| Formula | Symmetry | Method | E_f [eV/atom] |
|---|---|---|---|
| trigonal ZrTi2Nb | P-3m1, #164 | r²SCAN | 0.0 |
| orthorhombic CoPSe (cobalt phosphoselenide) | Pmn2_1, #31 | r²SCAN | -0.5 |
| trigonal Na2OsF7 | P-3, #147 | r²SCAN | -2.4 |
| InMo3N5 | P4/mmm | r²SCAN | -0.1 |
| ZnTaN2 | Immm | r²SCAN | -0.7 |
| monoclinic Nb3C | C2/m, #12 | r²SCAN | -0.3 |
| Cu2FeAlO5 | Cc | r2SCAN+U | -1.7 |
| triclinic HfNbSi2 | P1, #1 | r²SCAN | -0.6 |
| orthorhombic Ti3Cu3Sb4 | Cmcm, #63 | r2SCAN+rVV10 | -0.2 |
| cubic NiSnTe | P2_13, #198 | r²SCAN | -0.2 |
| monoclinic GeRuO4 | P2_1/c, #14 | r²SCAN | -1.5 |
| hexagonal La2BeAlGeSi | P6_3mc, #186 | r²SCAN | -0.7 |
| tetragonal Mn2ZnAs2 | P4_2/nmc, #137 | r²SCAN | -0.4 |
| monoclinic Fe23O32 | Cm, #8 | r2SCAN+U | -1.6 |
| rhombohedral Ir2O3 (iridium sesquioxide) | R-3c, #167 | r²SCAN | -0.5 |
| monoclinic ScTaO3S | Cm, #8 | r2SCAN+rVV10 | -3.0 |